Q: What does DFT (r2SCAN) give for B substituting for Si at the Σ5 (210)[001] symmetric tilt grain boundary in diamond-cubic Si (most stable site, charge 0, one solute atom per 0.99 nm²) (remark: a carrier is delocalized, so it depends on the cell's size)?
A: The shortest B-Si distance from the solute is 2.04 Å, the Bader charge of the B solute is -1.66 e and the Voronoi volume of the B solute is 14.3 Å³.